PBEsol on HSE06 geometries predicts that the Ga_As–S_As pair in GaAs (charge state +1, S = 1, approximately Cs symmetry) (remark: the ground state is unsure) has a total net spin on arsenic atoms of 0.94 electrons, a total net spin on gallium atoms of 1.06 electrons and a total net spin on sulfur atoms of 0.01 electrons.